| Compound | System | Theory | Remark | Result |
|---|---|---|---|---|
| amorphous organosilicate dielectric (SiCOH) containing one -CH3 group per silicon atom (simulated as Si22C22O33H66) | reaction Si-O + HF → Si-F + H-O of one molecule with one Si-O bond, scissile bond 1.63 Å, one site picked for low product energy, Si reaction center bound to 3 O and 1 C, departing O bound to 2 Si at 135° from the scissile bond | r2SCAN+rVV10 | this method missed its lab check on reaction energies; the glass is a bond-switching model | free energy change of the reaction at 25 °C with every gaseous species at 1 bar -0.32 eV; free energy change of the reaction at 400 °C with every gaseous species at 1 bar 0.23 eV; free energy change of the reaction at 900 °C with every gaseous species at 1 bar 0.92 eV |
| a-InGaZnO4 | O atom (bonded to 1 In and 2 Ga; 3.31 Å from the defect) at an O vacancy holding one H (charge -1; as H on metal; the missing O was bonded to 3 In and 1 Ga; nearest metals Ga at 2.0 Å, Ga at 2.2 Å, In at 2.3 Å, In at 2.3 Å and In at 2.9 Å) | HSE06 on r2SCAN geometries | such values missed their lab check; a learned potential made the glass; metals trap two of the electrons, and in HSE06 such forms are almost never as stable as charge +1; includes a lasting rearrangement of the glass | ¹⁷O quadrupolar coupling constant C_Q -4.58 MHz |
| the reactant complex of the gas-phase protolysis TiF4 + N2H4 → Ti(NH2NH)F3 + HF | singlet | ωB97X-D3(BJ) | - | Ti-F bond length (bond that breaks during the reaction) 1.78 Å; bond order (Mayer) of the Ti–F bond broken on going from reactants to products 0.88; H-N bond length (bond that breaks during the reaction) 1.01 Å; bond order (Mayer) of the H–N bond broken on going from reactants to products 0.98; Ti–N distance (bond formed in the reaction) 2.31 Å; bond order (Mayer) of the Ti–N bond formed on going from reactants to products 0.39 |
| I-loss channel forming OsI⁻ in DEA to gaseous OsI2 | - | PBE0-D3(BJ)//ωB97X-D3(BJ) | not checked against measurements; includes a large, rough spin-orbit shift | thermochemical reaction threshold ΔE(0 K) 1.18 eV |